Si at the Σ3 (112)[1-10] symmetric tilt grain boundary in fcc Al, substituting for Al 0.5 Å from the boundary plane, one solute atom per 0.78 nm²; r2SCAN meta-GGA (remark: this method missed its lab check); impurity segregation energy with respect to the substitutional position in bulk Al (negative = attractive) -0.20 eV